Task: estimate the r²SCAN+rVV10 result for gaseous Ga(OCH3)3.
Answer: energy of dimerization per dimer, negative for a bound dimer -2.20 eV

Q: What does r²SCAN-D4/SMD//B3LYP-D4 give for the formation of SiF(OH)$_3$ and Si(OH)(OSiH$_3$)$_3$ from HF and Si(OH)$_3$(OSi(OSiH$_3$)$_3$) in an aqueous medium (undissociated molecules at 1 mol/L in pure water, no explicit solvent) (remark: checked against only a few measurements; the continuum hydrates HF too weakly)?
A: The Gibbs free energy change for the reaction at 25 °C is -32.6 kJ mol⁻¹.

Q: What does r²SCAN+rVV10 give for the reaction C3H9Si* + H2 → C3H10Si + H* at a full inhibitor layer of (dimethylamino)trimethylsilane (bound by SiMe3(NMe2) + H* → SiC3H9* + C2H7N; 2.5 per nm²) on amorphous HfO$_2$ surface with an OH density of 6.7 nm⁻² (1.19 nm² cell) (remark: one patch of a glass that a learned potential made)?
A: The transition-state Bader charge of the reacting O atom is -1.44 e and the transition-state Bader charge of the reacting Si atom is 2.96 e.

Task: estimate the DFT (r2SCAN) result for an O atom (bonded to 1 In, 1 Ga and 1 Zn; 3.24 Å from the defect) at an O vacancy (charge 0; the missing O was bonded to 2 Ga and 1 Zn; nearest metals In at 2.1 Å, Zn at 2.1 Å, Ga at 2.2 Å, Ga at 2.9 Å and In at 3.2 Å) in non-crystalline InGaZnO$_4$ (remark: not checked against measurements; a learned potential made the glass; with the core hole its sign may differ).
Answer: initial-state chemical shift of the O 1s binding energy from its mean in the defect-free film -0.07 eV and ΔE$_B$(O 1s, initial state) with respect to the same site in the defect-free cell 0.04 eV

Q: What does HSE06 on r²SCAN+rVV10 geometries give for monolayer CdBr$_2$ on monolayer InSe in antiparallel AbbA BaC stacking (sites lettered from the bottom, anions in capitals, strained to a common lattice) (remark: not checked against measurements)?
A: The theoretical E$_g$ is 2.4 eV.

Q: What does LAK on r²SCAN geometries give for an O atom (bonded to 2 Ga and 1 Zn at 1.88 to 2.04 Å) in a-InGaZnO (In:Ga:Zn = 1:3:2) (defect-free, quenched sample 5) (remark: such values missed their lab check; a learned potential made the glass)?
A: The nuclear quadrupole coupling constant C_Q of ¹⁷O is 3.01 MHz.

Q: What does PBE0-D3(BJ)//ωB97X-D3(BJ) give for the gas-phase dissociative electron attachment e⁻ + SiH(CF3) → Si(CF3)⁻ + H (remark: not checked against measurements)?
A: The thermodynamic threshold energy at 0 K is 1.15 eV.

Task: estimate the PBEsol ΔSCF on r²SCAN geometries result for O incorporated on the C sublattice complexed with Ge incorporated on the Si sublattice (O$_\text{C}$–Ge$_\text{Si}$) in 4H-silicon carbide (4H polytype, charge 0, on the Si site with 4 C at 1.89 to 1.90 Å and the C site with 4 Si at 1.89 Å, atom: O with 2 Si at 1.68 Å, part of the defect) (remark: such values missed their lab check).
Answer: O 1s core-level binding energy shift relative to substitutional O on the C site in charge state +2 -2.57 eV

Q: What does LAK + Boltzmann transport with a constant mean free path give for fluorite-type lutetium dihydride (Fm$\bar{3}$m) (r2SCAN structure) (remark: the same calculation in r2SCAN missed its lab check)?
A: The 295 K ordinary Hall coeff. (low field, − for electrons, + for holes) is 0.138 ×10⁻¹⁰ m³/C.

Task: estimate the DD-PBE0 result for missing oxygen atom in amorphous In-Zn oxide with an In-to-Zn atomic ratio of 1:5 (Fermi level at the conduction band minimum, against ½O2) (remark: a learned potential made the glass; not checked against measurements; some of its traps are shallow in r2SCAN, and may ionise in a larger cell).
Answer: standard deviation of the defect formation energy across sites (q = 0) 0.22 eV

Q: What does DFT (r2SCAN) give for a free-standing 1.11 nm thick (0001) film of MoP (P-6m2) (7 atomic layers, both faces Mo-terminated, with 5.5 N atoms/nm² adsorbed in an ordered layer on the top face, 300 K, current along [11-20]) (remark: not checked against measurements)?
A: The ballistic conductance normalised to width is 6.12 G₀/nm, the area-specific ballistic conductance G$_{bal}$/A is 0.426 ×10¹⁵ S/m², the (G$_{bal}$/A)/(G$_{bal}$/A)_bulk is 0.710, the σ/σ$_{bulk}$ in the constant relaxation time approximation with τ = τ$_{bulk}$ is 0.299 and the ballistic conductance relative to the clean film along the same crystal direction is 0.754.

Task: estimate the RPBE//rev-vdW-DF2 result for the reaction RuCl* + H* → Ru* + HCl* on Ru/Si-terminated CsCl-type RuSi(110) (remark: the top lies below the separated reactants or products).
Answer: barrier height from the separately adsorbed reactants 1.45 eV

Q: What does ωB97M-V/SMD//B3LYP-D4 with no outer waters give for the complex formation step TaF$_5$(H$_2$O)$_2$ + F⁻ ⇄ TaF$_6$⁻ + 2 H$_2$O in aqueous medium (remark: this method missed its lab check; the method's mean absolute error on like measurements is 8.1 log units)?
A: The log K for binding at 25 °C is 29.8 and the standard free energy of reaction (ΔG°_r, 25 °C) is -170.3 kJ mol⁻¹.

Q: What does LDA on r²SCAN+rVV10 geometries give for a t-Hf$_{0.5}$Zr$_{0.5}$O$_2$ (100) slab in vacuum (P42/nmc, 8 cation layers) (indexed on a 3.6 × 3.6 × 5.2 Å cell, Hf and Zr in alternate planes, with 1 H2O taken up on each face per 37 Å² cell) (remark: not checked against measurements)?
A: The E(parent bulk) − E(monoclinic P21/c bulk) is 84.5 meV per cation.

Task: estimate the DFT (r2SCAN) result for AlN (wurtzite), Be content 12.5% and Zr content 12.5% of cation sites (stress-free, one quasi-random Al36Be6Zr6N48 cell) (remark: the same calculation in r2SCAN+rVV10 missed its lab check; linear only in small fields; linear only in small strains; functionals disagree widely).
Answer: electromechanical coupling coefficient k_t² 5.3 %

Q: What does LAK on r²SCAN geometries give for an O atom (bonded to 1 In, 1 Ga and 2 Zn at 1.91 to 2.13 Å) in amorphous In-Ga-Zn oxide (In:Ga:Zn = 2:1:1) (defect-free, quenched sample 5) (remark: such values missed their lab check; a learned potential made the glass; the sign means little, as η is near 1)?
A: The nuclear quadrupole coupling constant C_Q of ¹⁷O is -2.52 MHz.

Task: estimate the rev-vdW-DF2 result for CH3OH adsorbed on Al/Co-terminated CoAl(110).
Answer: minimum bond length from adsorbed-species oxygen to surface aluminum 2.06 Å, maximum C-H bond length within the adsorbate 1.10 Å, carbon–oxygen bond length in the adsorbate 1.46 Å and oxygen–hydrogen bond length in the adsorbate 0.98 Å

Task: estimate the LAK on r²SCAN geometries result for a Ga atom (neighbours O at 1.85, 1.86, 1.86 and 1.87 Å; nearest metal Ga at 3.09 Å; 2.93 Å from the defect) at interstitial H (charge 0; as H on metal; nearest metals Zn at 1.7 Å, Zn at 1.8 Å, Ga at 2.9 Å, Ga at 3.0 Å and In at 3.1 Å) in a-InGaZnO (In:Ga:Zn = 1:4:1) (remark: a learned potential made the glass; the structure isn't a minimum in HSE06; the isotropic part lacks core polarization; this form is never the stable one in HSE06).
Answer: isotropic component of the ⁶⁹Ga hyperfine coupling tensor -32.4 MHz, principal value of A(⁶⁹Ga) with the smallest magnitude -31.2 MHz, principal ⁶⁹Ga hyperfine coupling constant of intermediate magnitude -32.2 MHz and largest-magnitude principal value of the ⁶⁹Ga hyperfine tensor -33.9 MHz

Q: What does r²SCAN on r²SCAN+rVV10 geometries give for a free-standing HfO$_2$ slab (parent phase: polar orthorhombic Pca21, orientation: (001), cation layers: 6) (polar axis c, 1×2 cell, with 2 × (OH⁻ added on the positive face and H⁺ added on the negative face), doped with 2 Sm for Hf and 1 O vacancy per 52 Å² cell, dopants in the outermost cation layer at the polarization's negative face) (remark: not checked against measurements)?
A: The solution energy (taking up bixbyite Sm2O3 and giving off monoclinic HfO2) is -0.512 eV per Sm.

Task: estimate the B2GP-PLYP-D3(BJ)//ωB97X-D3(BJ) result for gaseous Ti(OMe)3⁻ (singlet, anion of: trimethoxotitanium) (remark: more diffuse functions might bind the anion more).
Answer: singlet–triplet splitting ΔE$_{ST}$ (triplet minus singlet, no ZPE) 0.32 eV

Task: estimate the DFT (r2SCAN) result for a vacant Ti site (Va$_\text{Ti}$) in rock-salt titanium nitride (remark: not checked against measurements).
Answer: relaxation volume -3.1 Å^3, biaxial strain coefficient of the formation energy, (001) plane, tensile strain positive 91 meV/% and dE_f/dε (uniaxial stress ∥ [100], tensile ε > 0) 37 meV/%

Task: estimate the DFT (r2SCAN) result for In_Si at the 60° perfect dislocation in cubic Si (silicon) (Fd$\bar{3}$m) (Burgers vector 1/2⟨110⟩, line along ⟨110⟩, glide plane (111), core structure: glide set, with a 5/7 ring and its core atoms paired along the line, one defect per 15.4 Å of line) (remark: this method missed its lab check; the clean dislocation would itself be charged).
Answer: binding energy to the dislocation in charge state -1 (positive = attractive) 1.21 eV

Q: What does rev-vdW-DF2 give for the (011) surface of NiSi (Pnma) (outer planes as cut: Ni2/Si2/Si2/Ni2 at depths of 0.0/0.8/1.7/2.5 Å, axes: 5.2 × 3.4 × 5.6 Å) (remark: not checked against measurements)?
A: The E$_{surf}$ is 2.6 J/m^2.

Task: estimate the PBE0-D3(BJ) result for the gas-phase reaction RuCpEt(CO)2 + HF → RuCpF(CO)2 + C2H6 (remark: not checked against measurements).
Answer: enthalpy of reaction at 298 K -6.5 kJ mol⁻¹ and entropy of reaction at 298 K and 1 bar 14 J/(mol K)

Task: estimate the B3LYP-D4/C-PCM with 12 explicit outer waters result for the aqueous [Cu(C$_6$H$_4$N$_3$)(H$_2$O)] complex (linear, singlet, ligand bound by 1 ring N; ligand, in any protonation state: benzotriazole).
Answer: mean copper–ring nitrogen bond length 1.877 Å, average copper–water bond length 1.909 Å, H-bond count with outer waters (solute as donor) 2 and number of HOH···solute hydrogen bonds from the outer waters 3

Q: What does ωB97M-V/SMD//B3LYP-D4 give for the first transition state in the aqueous cleavage of the Si-H bond of SiH-H on an edge of a ten-atom cage cut from silicon and capped with H, as on a (100) face (a cluster model of silicon) by HF (3 further explicit waters, etchant at 1 mol/L, associative path; at this point: Si-F forms and 2 H transfers)?
A: The Wiberg bond index (WBI) for the Si-H bond to the departing group is 0.91, the IAO net charge q(Si) of the central atom is 0.54 e, the partial charge on the leaving hydrogen from intrinsic atomic orbital analysis is -0.15 e and the forming-bond Si–F Wiberg index is 0.27.

Q: What does RPBE//rev-vdW-DF2 give for HN(CH$_3$)$_2$_ads → N(CH$_3$)$_2$_ads + H_ads on aluminum-terminated theta-phase CuAl$_2$(001) (remark: not checked against measurements)?
A: The surface reaction energy ΔE, each adsorbate in its own cell is 0.22 eV.

Q: What does rev-vdW-DF2 give for the SnCl$_4$/RuAl(110) adsorption system with a bare substrate (coverage 1.00 per nm², intact) (remark: the same calculation in r2SCAN+rVV10 missed its lab check; partly dissociated, with a bond stretched by over 18%; at best metastable, as a reacted form is lower in r2SCAN+rVV10)?
A: The binding energy to the surface (negative if bound) is -3.79 eV.

Q: What does HISS give for Cd incorporated on the Si sublattice (Cd$_\text{Si}$) in α-quartz silica (net spin 1 μB at charge -1 and 0 μB at charge -2) (remark: the carrier changes its orbital on the way; from an extrapolated curve; such barriers missed their lab check, and real ones can be far lower)?
A: The ΔE$_b$ for hole capture, q = -2 (classical, from potential energy curves along the configuration coordinate) is 1.31 eV.

Task: estimate the transition-state theory on RPBE//r²SCAN+rVV10 result for the etch step *NH + HCl(g) → Cl (on 1 Zr) + *NH-H (HCl splitting its H-Cl bond; once the site has reacted with 1 HCl) on clean ZrN(100) slab (1.36 nm² cell) (remark: not checked against measurements; a barrierless path may exist).
Answer: log10 of the reaction rate per free site (s⁻¹) from the gas at 1 Torr and 600 °C 2.0

Q: What does ωB97M-V//r²SCAN+rVV10 give for BuOH adsorbed on Si0.5Ge0.5(100)-(2×1), with one H on each dimer atom (coverage 0.82 per nm², intact) (remark: not checked against measurements; one random arrangement of the alloy)?
A: The binding energy to the surface (negative if bound) is -0.51 eV.

Task: estimate the rev-vdW-DF2 result for the dissociation step *CHCHCCCH → *CHCHC + *CHC on the (100) facet of CoSi terminated by both Co and Si (remark: not checked against measurements).
Answer: surface reaction energy ΔE, each adsorbate in its own cell 0.75 eV